Simulation summary

SevenNet-0 (machine-learned potential) run on BaBe₂ZnB₂O₆F₂ (P-3, #147) finished: heat of formation = -2.74 eV per atom
TM run on Cs₂CuMnI₃Cl₃ (Fmm2, #42) (remark: doubtful: it includes the strain energy of another functional's geometry) finished: heat of formation = -1.23 eV per atom
PET-OMat-S (machine-learned potential) run on InGeTe2 (R-3m) finished: heat of formation = -0.20 eV per atom
DFT (PBEsol) run on Zn₂PSb₂As (Cc, #9) finished: heat of formation = 0.06 eV per atom